First-principles data

α-cristobalite SiO2(101) slab with a surface concentration of 4.9 F atoms per nm², ligand transfer F* + Al(CH3)3 → CH3* + AlF(CH3)2, which hands CH3 to a top Si atom (originally bonded to 3 O and 1 F), 1.63 nm² surface cell
functional: HSE06-D3(BJ)//r2SCAN+rVV10
remark: not checked against measurements
adsorption energy of the reactant in the initial state, negative when bound: -0.49 eV
reaction energy at infinite separation of both reactants and products: -0.77 eV
E(adsorbed products) − E(separated reactants): -1.41 eV
desorption energy of the gaseous reaction product: 0.64 eV

NH2/H-terminated Si(100)-(2×1) (one of each per dimer, all NH2 on the same side of the dimer row), reaction N-H* + Zr(NMe2)4 → N-Zr(NMe2)3* + HNMe2 (first ligand exchange), 1.18 nm² supercell
functional: HSE06-D3(BJ)//r2SCAN+rVV10 with a ωB97M-V cluster correction
remark: not checked against measurements
pre-reaction adsorption energy (negative = energetically favorable): -1.07 eV
energy of reaction ΔEr (reactants and products both separated): -0.71 eV
energy change on going from infinitely separated reactants to surface-bound products, before any desorb: -1.41 eV
ΔE for desorption of the volatile product: 0.70 eV